DFT results

Formula  System  Functional  Result
ligand redistribution HfI4(g) + Al(CH3)3(g) → Hf(CH3)I3(g) + Al(CH3)2I(g)  -  ωB97X-D3(BJ)  Hf–I bond distance (reacting bond, first reactant) 2.64 angstrom; Mayer bond order in reactant 1 of the Hf–I bond involved in the reaction 1.26; Hirshfeld stockholder charge of the first reactant's hafnium atom 0.39 e; length of the reacting Al–C bond in the second reactant 1.96 angstrom; Mayer bond order in reactant 2 of the Al–C bond involved in the reaction 1.05; q_Hirshfeld(Al) in reactant 2 0.59 e
homogeneous gas reaction HfI4 + H → HfI3 + HI (abstraction by H)  -  ωB97X-D3(BJ)  Hf–I bond distance (reacting bond, first reactant) 2.64 angstrom; Mayer bond order in reactant 1 of the Hf–I bond involved in the reaction 1.26; Hirshfeld stockholder charge of the first reactant's hafnium atom 0.39 e
gas-phase silylation TS for HfI4 + Si2H6 → Hf(SiH3)I3 + SiH3I  on the singlet potential energy surface  ωB97X-D3(BJ)  breaking hafnium–iodine bond distance 2.89 angstrom; MBO of the breaking Hf–I bond 0.56; Si–Si distance of the bond being broken 2.66 angstrom; Mayer bond order of the breaking Si-Si bond 0.45; interatomic distance R(Hf-Si) of the incipient bond 2.72 angstrom; MBO(Hf···Si) for the bond being formed 0.61
HfI4···Si(OCH3)(OSiH3)3 reactant complex on the gas-phase pathway to Hf(CH3O)I3 + SiI(OSiH3)3  singlet; second reactant: a molecular model of a methoxy group; surface modeled: silica  ωB97X-D3(BJ)  r_Hf–I (bond cleaved in the reaction) 2.76 angstrom; Mayer bond order for the hafnium–iodine bond that undergoes cleavage in the reaction 1.07; r_Si–O (bond cleaved in the reaction) 1.66 angstrom; Mayer bond order for the silicon–oxygen bond that undergoes cleavage in the reaction 0.99; d(Hf–O) for the bond formed by the reaction 2.28 angstrom; Hf-O Mayer bond order (bond formed by the reaction) 0.33
pre-reaction complex in the gas-phase reaction of HfI4 with Si(OH)2(OSiH3)2 to give Hf(OSi(OH)(OSiH3)2)I3 and HI  singlet; second reactant: a molecular model of a geminal silanol; surface modeled: silica  ωB97X-D3(BJ)  r_Hf–I (bond cleaved in the reaction) 2.77 angstrom; Mayer bond order for the hafnium–iodine bond that undergoes cleavage in the reaction 1.05; r_H–O (bond cleaved in the reaction) 0.97 angstrom; Mayer bond order for the hydrogen–oxygen bond that undergoes cleavage in the reaction 0.89; d(Hf–O) for the bond formed by the reaction 2.33 angstrom; Hf-O Mayer bond order (bond formed by the reaction) 0.35
product-side complex on the gas-phase pathway from HfI4 + SiCl(OSiH3)3 to HfClI3 + SiI(OSiH3)3  singlet; second reactant: a molecular model of a chloride; surface modeled: silica  ωB97X-D3(BJ)  r_Hf–I (bond cleaved in the reaction) 3.06 angstrom; Mayer bond order for the hafnium–iodine bond that undergoes cleavage in the reaction 0.38; r_Si–Cl (bond cleaved in the reaction) 3.63 angstrom; Mayer bond order for the silicon–chlorine bond that undergoes cleavage in the reaction 0.02; d(Hf–Cl) for the bond formed by the reaction 2.39 angstrom; Hf-Cl Mayer bond order (bond formed by the reaction) 1.05
gaseous HfI  name: hafnium monoiodide  ωB97X-D3(BJ)  R_Hf–I 2.644 angstrom
the gas-phase reaction HfI4 + cyclo[NHSiH2NHSiH2] → Hf(NHSiH2NHSiH2I)I3  second reactant: a molecular model of a silazane ring of two Si; surface modeled: silicon nitride  ωB97X-D3(BJ)  Hf–I bond distance (reacting bond, first reactant) 2.64 angstrom; Mayer bond order in reactant 1 of the Hf–I bond involved in the reaction 1.26; Hirshfeld stockholder charge of the first reactant's hafnium atom 0.39 e
the reactant complex of the gas-phase reaction HfI4 + Si(OH)(NH2)3 → Hf(OSi(NH2)3)I3 + HI  singlet; second reactant: a molecular model of a silanol on nitride; surface modeled: silicon nitride  ωB97X-D3(BJ)  r_Hf–I (bond cleaved in the reaction) 2.69 angstrom; Mayer bond order for the hafnium–iodine bond that undergoes cleavage in the reaction 1.15; r_H–O (bond cleaved in the reaction) 0.96 angstrom; Mayer bond order for the hydrogen–oxygen bond that undergoes cleavage in the reaction 0.91; d(Hf–O) for the bond formed by the reaction 2.28 angstrom; Hf-O Mayer bond order (bond formed by the reaction) 0.35